Calculated properties

cubic diindium trioxide, magnesium replacing indium adjacent to magnesium replacing indium (MgIn–MgIn), charge -1, spin 1/2, on the In site with 6 O at a mean 2.18 Å and the In site with 6 O at a mean 2.19 Å, about C1 symmetry, nucleus: O with 2 Mg at 2.10 to 2.26 Å and 1 In at 2.27 Å, with the most spin by DD-PBE0 on HSE06 geometries (remark: this charge is never the stable one) -> isotropic hyperfine parameter a for ¹⁷O -44.0 MHz, ¹⁷O anisotropic hfi parameter (A∥ − a)/2 -120 MHz, quadrupolar coupling constant χ of oxygen-17 -14.7 MHz, net spin within the atom's Voronoi cell 0.811 electrons
hexagonal La2O3 (space group P-3m1), Sn on La's site, charge -2, spin 1/2, about C1 symmetry, nucleus: O with 1 Sn at 2.31 Å and 3 La at 2.31 to 2.45 Å, 2.31 Å from the atom with the most spin, mean of 2 alike by PBEsol on HSE06 geometries (remark: this charge is never the stable one) -> isotropic hyperfine parameter a for ¹⁷O -14.9 MHz, ¹⁷O anisotropic hfi parameter (A∥ − a)/2 -8.57 MHz, quadrupolar coupling constant χ of oxygen-17 -1.75 MHz, net spin within the atom's Voronoi cell 0.076 electrons